NbTi5Si6 (Immm), neutral Nb-on-Ti antisite (site 1 of 3), 24-atom cell; PBEsol; average DOS within approximately ±0.4 eV of the Fermi level 0.582 states/eV per atom
Al2Zn2Ca (Cmme, #67), point defect Tl_Al (5-fold site), substitution level 1/12; PET-MAD-S 1.6 (machine-learned potential); energy of substitution 0.35 eV
Co5Ti3B2 (P4/mbm, #127); HISS; average DOS within approximately ±0.4 eV of the Fermi level 0.257 states/eV per atom
ScHf2Zn9, (100) film, about 8 Å thick (on the ordered crystal's own axes), with Ag for the outermost Zn; HSE06; theoretical energy band gap 0.00 eV
Al3Ru6NbTi2 (P-3m1, #164), neutral point defect Al_Ti, 36 atoms/cell; r2SCAN; mean radial displacement of the defect's first coordination shell (positive outward) -0.026 Å; greatest distance moved by any host atom 0.039 Å
ordered GaTe0.375Se0.625 (P3m1, #156); LDA (remark: doubtful: it includes the strain energy of another functional's geometry); ΔE_f -0.43 eV/atom
Mn6Al2GaB6 (C2/m); optPBE-vdW; theoretical energy band gap 0.00 eV
Y2Sc3GaN6 (C2/m), Zr substituting for Sc (site 1 of 2), 8.33% Zr; N12; theoretical widest gap in the density of states around E_F 0.252 eV; theoretical gap between the highest occupied and lowest unoccupied levels 0.000 eV
Zr3S5Te (P31m); HISS; theoretical energy band gap 1.73 eV
Nb2PdTeSe5 (Cm, #8); r2SCAN+rVV10; mean bond length at the Se site for 3-fold coordination 2.606 Å; mean bond length at the Te site for 3-fold coordination 2.751 Å
SnAg4 (I4/m, #87); r2SCAN; average DOS within approximately ±0.2 eV of the Fermi level 0.249 states/eV per atom
AuAg2Pd5 (Cmmm, #65); HSE06; ΔE_f -0.09 eV/atom
Zn6Au8Pd (R-3, #148); LDA (remark: doubtful: it includes the strain energy of another functional's geometry); ΔE_f -0.07 eV/atom
TiHf2Se6 (C2/m, #12); r2SCAN+D3(BJ); ΔE_f -1.47 eV/atom
CaMgAgGa (F-43m), (110) surface, 12.2 Å film; LDA (remark: doubtful: it includes the strain energy of another functional's geometry); surface energy 0.87 J/m²
In2Pd(010) slab (Fddd, #70), 9.8 Å thick film; BEEF-vdW; theoretical energy band gap 0.00 eV
Ni5ZrSi (P4/mmm, #123), point defect Fe_Ni (12-fold site), substitution level 1/20; r2SCAN; energy of substitution 1.10 eV
NbBe12 (I4/mmm, #139), neutral point defect Nb_Be (12-fold site), 52 atoms/cell; r2SCAN; average DOS within approximately ±0.4 eV of the Fermi level 0.192 states/eV per atom
AgPdBr6 (C2/m, #12); r2SCAN+D3(BJ); volume per atom 28.5 Å³ per atom
ZrCaP2(11-20) slab (R3m, #160), 9.4 Å thick film; r2SCAN; surface energy 1.21 J/m²
RbK3Na2As2 (P3m1), neutral Na vacancy (site 2 of 2), 32-atom cell, from the pure elements; PBEsol; formation energy 1.26 eV
Ga3ZnY2 (P3m1, #156); HSE06 (remark: doubtful: it includes the strain energy of another functional's geometry); ΔE_f -0.69 eV/atom
BaCaCdPAs (Cmc21), (110) surface, 12.7 Å film; PBEsol; surface energy 0.92 J/m²
HfSeTe (C2/m, #12), two-dimensional crystal, layer count 2; r2SCAN; ionization potential 5.05 eV